Calculated properties

Task: estimate the hybrid DFT (HSE06) result for a sheet of Hf3Zr2S9Te.
Answer: electron affinity 4.89 eV

Task: estimate the hybrid DFT (HSE06) result for the (11-20) surface of InAl3P2Sb2 (space group P3m1) (8.3 Å film).
Answer: electron affinity 3.64 eV

Q: What does DFT (r2SCAN) give for the (001) facet of NaVF₄ (space group P2₁/c, monoclinic) (slab thickness = 3.7 Å)?
A: The electron affinity is 2.96 eV.

Q: What does hybrid DFT (HSE06) give for the (110) facet of KNa₂Sb (space group Fm3̄m, cubic) (slab thickness = 13.6 Å)?
A: The electron affinity is 2.53 eV.
Experiment gives KNa2Sb (cubic, Fm-3m) an electron affinity of 1 eV (p-type photocathode).

Q: What does HISS give for a two-dimensional crystal of HfSSe (space group C2/m, monoclinic) (2L)?
A: The electron affinity is 5.00 eV.

Q: What does r²SCAN+rVV10 give for the (010) facet of ordered Ba₀.₅Ca₀.₅O (space group Pnma, orthorhombic) (slab thickness = 5.5 Å)?
A: The electron affinity is 0.97 eV.

Q: What does hybrid DFT (HSE06) give for a two-dimensional crystal of ZrSnS₄ (space group Pmn2₁, orthorhombic) (2L)?
A: The electron affinity is 6.10 eV.

Q: What does sX-LDA give for the (100) facet of CaAl₂Te₄ (space group I422, tetragonal) (slab thickness = 16.0 Å)?
A: The electron affinity is 4.18 eV.

Q: What does hybrid DFT (HSE06) give for the (010) surface of SrZnO2 (space group Pnma) (8.3 Å film)?
A: The electron affinity is 2.05 eV.

Task: estimate the DFT (r2SCAN) result for the (11-20) surface of BaOsF6 (space group R-3m) (11.3 Å film).
Answer: electron affinity 5.29 eV

Q: What does DFT (LDA) give for the (100) facet of K₂TlVSe₄ (space group I4̄2m, tetragonal) (slab thickness = 7.8 Å)?
A: The electron affinity is 4.38 eV.

Q: What does DFT (r2SCAN) give for the (001) facet of CaMnF₆ (space group Fm3̄m, cubic) (slab thickness = 4.0 Å)?
A: The electron affinity is 5.89 eV.